Calculated properties

Compound	Symmetry	Case	Theory	Remark	Result
As substituting for Si at the (112)[1-10] Σ3 symmetric tilt grain boundary in fluorite-type CoSi₂	-	on a Si site at a distance of 1.2 Å from the grain boundary plane, 1 solute atom per 1.04 nm² of boundary	r2SCAN meta-GGA	not checked against measurements	segregation energy E_seg (zero: solute substituting in bulk CoSi₂, negative: bound) 0.00 eV
the reaction (CH3)2NNH2* → CH3N(CH2)NH2* + H* on Ru(0001)	-	-	rev-vdW-DF2	not checked against measurements	energy change of the surface reaction, each species adsorbed on its own -0.50 eV
tetragonal P42/nmc phase of HfO₂ in which zirconium replaces 50% of the cations and fills consecutive cation planes normal to the polar phase's a axis one at a time	-	Hf₁₆Zr₁₆O₆₄ supercell, cell shape and volume relaxed to zero stress	r2SCAN+rVV10	-	Q_Bader(Zr), mean 2.70 e; Q_Bader(Hf), mean 2.74 e; Q_Bader(O), mean -1.36 e
Rh(SiH₃)(CO)₄⁺ → Rh(SiH₃)(CO)₃⁺ + CO (gas phase)	-	-	ωB97M-V//ωB97X-D3(BJ)	not checked against measurements; far from the other functionals	dissociation energy at 0 K 0.91 eV
melt-quenched amorphous InGaZnO₄ (quench rate 3 K/ps)	-	Ga atom (bonded to 5 O; 3.41 Å from the defect) at an O vacancy holding one H (charge -1; as H on metal; the missing O was bonded to 1 In, 1 Ga and 1 Zn; nearest metals In at 1.7 Å, Ga at 1.8 Å, Zn at 2.1 Å, Zn at 2.8 Å and Ga at 3.1 Å)	LAK on r2SCAN geometries	such values missed their lab check; a learned potential made the glass; metals trap two of the electrons, and in HSE06 such forms are almost never as stable as charge +1	C_Q(⁷¹Ga) -18.6 MHz
Al₃Zr	I4/mmm, No. 139	V_{Al}, Strukturbericht D023, Wyckoff position of multiplicity 4, point symmetry 4mm	PBEsol + dilute-defect thermodynamics	the same calculation in r2SCAN missed its lab check on diffusion in compounds	effective defect formation energy E_f,eff from the local Arrhenius slope of concentration at 300 °C, stoichiometric compound 1.62 eV; Arrhenius formation energy at 300 °C in Al-rich material (0.2 at.% excess Al) 2.09 eV; Arrhenius formation energy at 300 °C in Zr-rich material (0.2 at.% excess Zr) 1.23 eV
germanium–zirconium neutral-atom pair in isolation	-	lowest state identified, atoms colliding head-on, vs. initial relative kinetic energy	scalar-relativistic r2SCAN	not checked against measurements; r2SCAN's free Zr atom has a configuration that isn't the lowest in CCSD(T)	distance of closest approach r_0 at E = 1 eV 1.865 Å; distance of closest approach r_0 at E = 3 eV 1.779 Å; distance of closest approach r_0 at E = 10 eV 1.603 Å; distance of closest approach r_0 at E = 30 eV 1.371 Å; distance of closest approach r_0 at E = 100 eV 1.093 Å
am-Al₂O₃ with a surface OH concentration of 7.2 per nm²	-	C atom (bonded to 3 H and C; 0.6 Å above the adsorbate-free surface's top heavy atom) of intact adsorbed acetylacetone (enol), at a coverage of 0.90/nm²	HSE06 ΔSCF on r2SCAN+rVV10 geometries	one small patch, and a learned potential made the glass; the surface is metastable, as it has a lower form	carbon 1s ionisation energy referred to the adsorbate-free surface's vacuum level after calibration against a single measured line 290.46 eV